{"formula": "AlSnO(BO3)", "sg": "Pnma", "xc": "DFT-r2SCAN", "electron effective mass [m_e]": 1.60}
{"formula": "Y₂MgRh₄Ge₃", "sg": "P4̄m2", "xc": "DFT-r2SCAN", "bare plasma frequency ωpl [eV]": 3.99, "rms electron group velocity at EF [×10⁵ m/s]": 4.46, "ρ0 × λ [×10⁻¹⁶ Ω m²]": 15.0, "lowest plasma frequency ωp [eV]": 3.69, "maximum plasma frequency [eV]": 4.14, "product of resistivity and electron mean free path along the most favourable axis [×10⁻¹⁶ Ω m²]": 13.6}
{"formula": "AuSb2P", "sg": "Pmm2", "xc": "DFT-r2SCAN", "position of the reflectivity dip [nm]": 540, "reflectance at the local minimum of the reflection spectrum [%]": 66}
{"formula": "CoNi₃", "sg": "Pmm2", "xc": "DFT-r2SCAN", "density of states at the Fermi energy [per eV per atom]": 1.32}